DFT results

[DD-PBE0 on r2SCAN geometries] an extra Al atom in hydrogenated amorphous silicon carbonitride (SiCN:H) with 39% H, charge 0, mean over cells' lowest sites (remark: not checked against measurements; the glass is a bond-switching model; charge or spin leaves the guest in some cells): solution energy (against a free Al atom) = -2.57 eV
[r2SCAN+rVV10 on r2SCAN geometries] Ca interstitial in a-AlN, charge state +2, EF at midgap, averaged over the lowest-energy site of each cell (remark: not checked against measurements; a learned potential made the glass): solution energy (against bulk Ca) = -0.40 eV, solution energy (against a free Ca atom) = -2.64 eV